Computed values

Task: estimate the r2SCAN+SOC result for As1 Pt1 Sb1 (110) in P2_1/c, #14 (t_film = 8.8 Å) (remark: doubtful: it includes the strain energy of another functional's geometry).
Answer: surface energy 1.26 J m-2

Task: estimate the LDA result for a substitutional oxygen impurity at the nitrogen site (ON) (site 1 of 5) in Hf3 N4 Ti1 in C2/m, #12 (sublattice concentration 1/24) (remark: doubtful: it includes the strain energy of another functional's geometry).
Answer: ΔE_sub -1.37 eV

Task: estimate the HSE12s result for Ca1 Ir2 Sc1 Ta1 (100) in I-4m2, #119 (t_film = 8.7 Å).
Answer: calculated bandgap energy 0.00 eV

Task: estimate the PBEsol result for the (100) surface of ZrMoGe in Pnma (10.5 Å film).
Answer: density of states within about 0.2 eV of the Fermi energy 0.667 states/eV per atom

Q: What does LDA give for C3 Hf2 Nb1 W1 in P-1, #2?
A: The calculated bandgap energy is 0.00 eV.

Q: What does PBEsol give for Ga1 Ni1 Zn1 in P4_2/mmc, #131?
A: The density of states within about 0.4 eV of the Fermi energy is 0.371 states/eV per atom.

Q: What does LDA give for the (001) surface of SrMg2Rh in Cmcm (12.0 Å film)?
A: The workfunction is 3.42 eV.

Task: estimate the WC result for Co2 Fe2 Ga2 Nb1 Ta1 in P-4m2, #115.
Answer: net magnetization 0.25 μB per atom

Task: estimate the r2SCAN result for a (11-20) film of RaO (about 12 Å thick).
Answer: EA 0.71 eV

Q: What does rev-vdW-DF2 give for Ag2 Ba2 S2 Se1 (001) in C2/m, #12 (t_film = 17.8 Å)?
A: The valence band maximum below the vacuum level is 4.55 eV.

Task: estimate the r2SCAN+D3(BJ) result for an atomically thin sheet of Hf2 Se10 Sn3 in C2/m, #12 (2-layer).
Answer: energy of cleavage 0.32 J m-2

Q: What does SevenNet-0 (machine-learned potential) give for a neutral zinc antisite on the aluminum site (ZnAl) in Al1 Co2 Ir2 Ti2 Zn1 in P-4m2, #115 (relative to the pure elements, supercell of 32 atoms)?
A: The defect formation enthalpy ΔHf is 1.42 eV.

Q: What does r2SCAN give for a substitutional magnesium impurity at the bismuth site (MgBi) in Bi2 O1 S2 in Ibam, #72 (sublattice concentration 1/12)?
A: The ΔE_sub is -1.27 eV.

Task: estimate the HSE06 result for CuAg2O in C2/m.
Answer: enthalpy of formation -0.05 eV atom⁻¹

Task: estimate the evGW0@r2SCAN result for As1 Ca4 H4 P3 Zn4 in Cm, #8.
Answer: calculated bandgap energy 1.98 eV

Q: What does HSE06 give for a neutral palladium antisite on the zirconium site (PdZr) in Pd1 Sc2 Zr1 in P4/mmm, #123 (relative to the pure elements, supercell of 32 atoms) (remark: doubtful: it includes the strain energy of another functional's geometry)?
A: The defect formation enthalpy ΔHf is -1.31 eV.

Q: What does rVV10 give for 211 MAX phase Ta2AlC?
A: The density of states within about 0.4 eV of the Fermi energy is 0.313 states/eV per atom.

Task: estimate the mBEEF result for Pb substituting for Ta in Ta2NbN3 in P63/mmc (1 in 16).
Answer: density of states within about 0.4 eV of the Fermi energy 0.267 states/eV per atom

Task: estimate the r2SCAN+rVV10+SOC result for a neutral selenium interstitial (Se_{i}) in Pb4 S1 Se3 in Pmm2, #25 (relative to the pure elements, supercell of 32 atoms) (remark: doubtful: it includes the strain energy of another functional's geometry).
Answer: defect formation enthalpy ΔHf 1.69 eV

Q: What does HSE06 give for Al4 As4 Cd1 Se1 (11-20) in R3m, #160 (t_film = 8.1 Å)?
A: The valence band maximum below the vacuum level is 5.92 eV.

Q: What does GW (G0W0 from PBE) give for Y3Sc2InN6 in P2/m?
A: The calculated widest gap in the density of states around EF is 1.153 eV and the calculated electronic gap between occupied and empty levels is 1.153 eV.

Task: estimate the PBEsol result for Sn3InGe11C3 in P1 (far pair).
Answer: density of states within about 0.4 eV of the Fermi energy 0.144 states/eV per atom

Task: estimate the BEEF-vdW result for Cu1 Pt4 in R-3m, #166.
Answer: density of states within about 0.2 eV of the Fermi energy 1.321 states/eV per atom

Experiment gives undoped O3 Sn1 Sr1 (Pnma) a band gap of 3.93 eV.
Q: What does r2SCAN0 give for a substitutional molybdenum impurity at the tin site (MoSn) in O3 Sn1 Sr1 in Imma, #74 (sublattice concentration 1/8) (remark: doubtful)?
A: The calculated widest gap in the density of states around EF is 3.100 eV.

Task: estimate the r2SCAN result for a neutral Ni vacancy in Sc2RuNi in Fm-3m (32-atom cell).
Answer: density of states within about 0.4 eV of the Fermi energy 0.455 states/eV per atom

Q: What does r2SCAN give for Nb7 Ru1 (100) in I4/mmm, #139 (t_film = 6.9 Å)?
A: The workfunction is 4.58 eV.

Task: estimate the HSE06 result for a substitutional tungsten impurity at the magnesium site (WMg) in chalcopyrite MgGeP2 (12.5% W-doped).
Answer: calculated electronic gap between occupied and empty levels 0.799 eV

Q: What does PBEsol give for Mg6S5Se in C2/m (remark: doubtful)?
A: The conduction-band effective mass is 0.33 m_e.

Task: estimate the PBEsol result for Mo3 N4 Ti1 in P6_3/mmc, #194.
Answer: single-crystal elastic constant C33 823.0 GPa, single-crystal elastic constant C44 261.1 GPa and Hill-averaged Poisson ratio 0.265

Task: estimate the LDA result for Ag3AuIn8 in Ibam (remark: doubtful: it includes the strain energy of another functional's geometry).
Answer: enthalpy of formation -0.08 eV atom⁻¹

Q: What does PBEsol give for a substitutional magnesium impurity at the tin site (MgSn) in Ca2 O4 Sn1 in Pbam, #55 (sublattice concentration 1/4)?
A: The total spin magnetic moment of the cell is 2 μ_B and the largest local spin magnetic moment μ_spin is 0.296 μ_B.

Q: What does LDA give for Ga3 V1 (100) in I4/mmm, #139 (t_film = 7.4 Å)?
A: The density of states within about 0.2 eV of the Fermi energy is 0.767 states/eV per atom.